{"compound": "amorphous phase of InGaZnO4 (3 K/ps quench)", "system": "Ga atom (with a share of the trapped electrons; neighbours O at 1.88, 1.94 and 1.97 Å; nearest metal Zn at 2.44 Å; 1.76 Å from the defect) at an O vacancy (charge 0; the missing O was bonded to 1 In, 1 Ga and 2 Zn; nearest metals Zn at 1.7 Å, Ga at 1.8 Å, Zn at 2.3 Å, In at 2.4 Å and Zn at 2.9 Å)", "method": "HSE06 on r²SCAN geometries", "remark": "such values missed their lab check; a learned potential made the glass; the sign means little, as η is near 1", "C_Q (e²qQ/h) of ⁷¹Ga [MHz]": 29.2, "asymmetry η_Q of the quadrupole coupling tensor": 0.96}
{"compound": "non-crystalline In–Ga–Zn oxide with [In]:[Ga]:[Zn] = 2:3:1", "system": "Ga atom (bonded to 5 O; 3.80 Å from the defect) at interstitial H (charge -1; as H on metal; nearest metals Zn at 1.6 Å, Ga at 2.6 Å, Ga at 2.7 Å, Ga at 3.1 Å and Ga at 3.1 Å)", "method": "LAK on r²SCAN geometries", "remark": "such values missed their lab check; a learned potential made the glass; usually not the lowest form at this charge", "C_Q (e²qQ/h) of ⁷¹Ga [MHz]": -20.3}
{"compound": "Ga2O3 in the amorphous phase", "system": "Ga atom (bonded to 4 O at 1.81 to 1.93 Å) (the higher in coupling of 2 such), defect-free, quenched sample 2", "method": "HSE06 on r²SCAN geometries", "remark": "such values missed their lab check; a learned potential made the glass", "C_Q (e²qQ/h) of ⁷¹Ga [MHz]": 23.2}
{"compound": "non-crystalline In–Ga–Zn oxide with [In]:[Ga]:[Zn] = 1:1:4", "system": "Ga atom (bonded to 4 O; 3.89 Å from the defect) at an O vacancy (charge 0; the missing O was bonded to 1 In, 1 Ga and 1 Zn; nearest metals In at 1.9 Å, Zn at 2.0 Å, Ga at 2.0 Å, Zn at 3.2 Å and Zn at 3.3 Å)", "method": "DFT-r2SCAN", "remark": "such values missed their lab check; a learned potential made the glass; it may ionize in a larger cell", "C_Q (e²qQ/h) of ⁷¹Ga [MHz]": 12.9, "asymmetry η_Q of the quadrupole coupling tensor": 0.83}
{"compound": "non-crystalline In–Ga–Zn oxide with [In]:[Ga]:[Zn] = 4:1:1", "system": "Ga atom (bonded to 4 O; 2.60 Å from the defect) at an O vacancy (charge +2; the missing O was bonded to 3 In and 1 Ga; nearest metals In at 2.2 Å, In at 2.4 Å, Ga at 2.6 Å, In at 2.8 Å and In at 3.8 Å)", "method": "HSE06 on r²SCAN geometries", "remark": "such values missed their lab check; a learned potential made the glass", "C_Q (e²qQ/h) of ⁷¹Ga [MHz]": 26.6}
{"compound": "amorphous Ga-Zn oxide (Ga:Zn = 5:1)", "system": "Ga atom (bonded to 4 O; to 5 O without the defect; 3.69 Å from the defect) at an O vacancy holding one H (charge -1; as H on metal; the missing O was bonded to 2 Ga and 2 Zn; nearest metals Ga at 1.4 Å, Ga at 1.7 Å, Ga at 2.1 Å, Ga at 3.0 Å and Ga at 3.6 Å)", "method": "HSE06 on r²SCAN geometries", "remark": "such values missed their lab check; a learned potential made the glass; metals trap two of the electrons, and in HSE06 such forms are almost never as stable as charge +1", "C_Q (e²qQ/h) of ⁷¹Ga [MHz]": -19.1}
{"compound": "amorphous In-Ga oxide (In:Ga = 1:1)", "system": "Ga atom (bonded to 4 O at 1.80 to 1.85 Å), defect-free, quenched sample 4", "method": "HSE06 on r²SCAN geometries", "remark": "such values missed their lab check; a learned potential made the glass", "C_Q (e²qQ/h) of ⁷¹Ga [MHz]": -13.4}
{"compound": "amorphous In-Ga-Zn oxide (In:Ga:Zn = 1:3:2)", "system": "Ga atom (bonded to 4 O; 3.96 Å from the defect) at an O vacancy holding one H (charge +1; as H on metal; the missing O was bonded to 1 In, 1 Ga and 1 Zn; nearest metals Zn at 1.8 Å, In at 2.2 Å, Ga at 2.7 Å, Zn at 3.3 Å and Zn at 3.7 Å)", "method": "DFT-r2SCAN", "remark": "such values missed their lab check; a learned potential made the glass", "C_Q (e²qQ/h) of ⁷¹Ga [MHz]": -21.7, "asymmetry η_Q of the quadrupole coupling tensor": 0.59}
{"compound": "non-crystalline In–Ga–Zn oxide with [In]:[Ga]:[Zn] = 1:2:1", "system": "Ga atom (neighbours O at 1.81, 1.86 and 1.92 Å; H at 1.55 Å; nearest metal Zn at 2.99 Å; 1.55 Å from the defect) at an O vacancy holding one H (charge -1; as H on metal; the missing O was bonded to 3 In and 1 Ga; nearest metals Ga at 2.3 Å, In at 2.3 Å, In at 2.4 Å, In at 2.5 Å and Zn at 3.1 Å)", "method": "DFT-r2SCAN", "remark": "such values missed their lab check; a learned potential made the glass; it may ionize in a larger cell; metals trap two of the electrons, and in HSE06 such forms are almost never as stable as charge +1; includes a lasting rearrangement of the glass", "C_Q (e²qQ/h) of ⁷¹Ga [MHz]": 23.7, "asymmetry η_Q of the quadrupole coupling tensor": 0.82}
{"compound": "amorphous Ga-Zn oxide (Ga:Zn = 1:1)", "system": "Ga atom (bonded to 4 O; 3.68 Å from the defect) at an O vacancy (charge +2; the missing O was bonded to 1 Ga and 2 Zn; nearest metals Ga at 1.8 Å, Zn at 2.1 Å, Zn at 2.2 Å, Ga at 3.2 Å and Zn at 3.5 Å)", "method": "HSE06 on r²SCAN geometries", "remark": "such values missed their lab check; a learned potential made the glass", "C_Q (e²qQ/h) of ⁷¹Ga [MHz]": -21.9}
{"compound": "amorphous indium-gallium oxide (1:5 In:Ga)", "system": "Ga atom (bonded to 5 O at 1.89 to 2.10 Å), defect-free, quenched sample 1", "method": "HSE06 on r²SCAN geometries", "remark": "such values missed their lab check; a learned potential made the glass", "C_Q (e²qQ/h) of ⁷¹Ga [MHz]": 11.4}
{"compound": "non-crystalline In–Ga–Zn oxide with [In]:[Ga]:[Zn] = 2:1:2", "system": "Ga atom (bonded to 4 O; to 5 O without the defect; 3.89 Å from the defect) at an O vacancy (charge +2; the missing O was bonded to 2 In, 1 Ga and 1 Zn; nearest metals Zn at 1.9 Å, Ga at 2.0 Å, In at 2.4 Å, In at 2.6 Å and Ga at 3.3 Å)", "method": "HSE06 on r²SCAN geometries", "remark": "such values missed their lab check; a learned potential made the glass", "C_Q (e²qQ/h) of ⁷¹Ga [MHz]": -22.4}
{"compound": "non-crystalline In–Ga–Zn oxide with [In]:[Ga]:[Zn] = 2:2:1", "system": "Ga atom (bonded to 4 O; 2.69 Å from the defect) at interstitial H (charge -1; as H on metal; nearest metals In at 1.8 Å, Ga at 2.7 Å, In at 2.9 Å, Ga at 3.3 Å and Ga at 3.7 Å)", "method": "DFT-r2SCAN", "remark": "such values missed their lab check; a learned potential made the glass; usually not the lowest form at this charge; includes a lasting rearrangement of the glass", "C_Q (e²qQ/h) of ⁷¹Ga [MHz]": 16.1, "asymmetry η_Q of the quadrupole coupling tensor": 0.34}
{"compound": "amorphous indium-gallium oxide (1:2 In:Ga)", "system": "Ga atom (bonded to 4 O; 3.91 Å from the defect) at interstitial H (charge -1; as H on metal; nearest metals In at 1.9 Å, In at 1.9 Å, Ga at 2.7 Å, Ga at 2.8 Å and Ga at 3.3 Å)", "method": "DFT-r2SCAN", "remark": "such values missed their lab check; a learned potential made the glass; usually not the lowest form at this charge", "C_Q (e²qQ/h) of ⁷¹Ga [MHz]": 13.5, "asymmetry η_Q of the quadrupole coupling tensor": 0.43}
{"compound": "non-crystalline In–Ga–Zn oxide with [In]:[Ga]:[Zn] = 1:1:2", "system": "Ga atom (bonded to 4 O; 3.48 Å from the defect) at interstitial H (charge +1; as a hydroxyl; nearest metals Zn at 2.3 Å, Zn at 2.5 Å, Ga at 2.5 Å, In at 2.9 Å and Ga at 3.0 Å)", "method": "HSE06 on r²SCAN geometries", "remark": "such values missed their lab check; a learned potential made the glass", "C_Q (e²qQ/h) of ⁷¹Ga [MHz]": 16.3}
{"compound": "amorphous gallium-zinc oxide (1:5 Ga:Zn)", "system": "Ga atom (bonded to 4 O; to 5 O without the defect; 2.33 Å from the defect) at an O vacancy (charge 0; the missing O was bonded to 1 Ga and 3 Zn; nearest metals Zn at 1.3 Å, Zn at 1.6 Å, Zn at 1.8 Å, Ga at 2.3 Å and Zn at 3.3 Å)", "method": "HSE06 on r²SCAN geometries", "remark": "such values missed their lab check; a learned potential made the glass; the sign means little, as η is near 1", "C_Q (e²qQ/h) of ⁷¹Ga [MHz]": 11.5}